Computed values

monoanion [Zr(HPO4)2(OH)(H2O)2]⁻ in water solution, pentagonal bipyramidal, singlet, ligand bound by 4 phosphoryl O, protonated at phosphoryl O ×2; ligand, in any protonation state: phosphate / ωB97M-V/SMD//B3LYP-D4 with no outer waters / intrinsic atomic orbital charge on Zr: 1.69 e / mean intrinsic atomic orbital charge per HPO4 ligand: -1.32 e / mean intrinsic atomic orbital charge per water ligand: 0.17 e / intrinsic atomic orbital charge on the hydroxide ligand: -0.41 e / intrinsic atomic orbital charge on the most positive H: 0.442 e